First-principles data

* a-B₀.₅Si₀.₅O₁.₅₅N₀.₁₃: r²SCAN+rVV10 (remark: a learned potential made the glass) mean Born effective charge of boron 2.17 e, mean Born effective charge of nitrogen -1.83 e, mean Born effective charge of oxygen -1.60 e, mean Born effective charge of silicon 3.28 e
* a-(TeO₂)₀.₈(Li₂O)₀.₁(Nb₂O₅)₀.₁: r²SCAN+rVV10 (remark: a learned potential made the glass) harmonic phonon specific heat at 100 K 0.196 J/(g K), harmonic phonon specific heat at 150 K 0.277 J/(g K), harmonic phonon specific heat at 200 K 0.338 J/(g K), harmonic phonon specific heat at 250 K 0.383 J/(g K), harmonic phonon specific heat at 300 K 0.417 J/(g K), harmonic phonon specific heat at 400 K 0.460 J/(g K)
* amorphous Ti45Hf31W15Ta9 oxide: r²SCAN+rVV10 (remark: a learned potential made the glass) k_min(300 K) in the Cahill-Pohl model 0.91 W/m·K, κ_min (Cahill-Pohl, high-T limit) 1.0 W/m·K, compressional wave velocity 4.65 km s⁻¹, shear wave speed 2.53 km s⁻¹
* a-O₆₆.₆₇Ti₃₃.₃₃, Eu replacing Ti, average over sites: HSE (remark: this method missed its lab check; a learned potential made the glass) ε_vert(0→-1) − E_VBM 2.73 eV, 0 → -1 charge transition level below the conduction band bottom, atoms fixed in the relaxed structure of charge state 0 1.51 eV, ε_vert(-2→-1) − E_VBM 2.87 eV, -2 → -1 charge transition level below the conduction band bottom, atoms fixed in the relaxed structure of charge state -2 1.37 eV